First-principles data

Within rev-vdW-DF2, GeY2Sb2Te7 in P3m1 (-3% biaxial strain in the (0001) plane) is found to have an average volume per atom of 30.8 A^3/atom.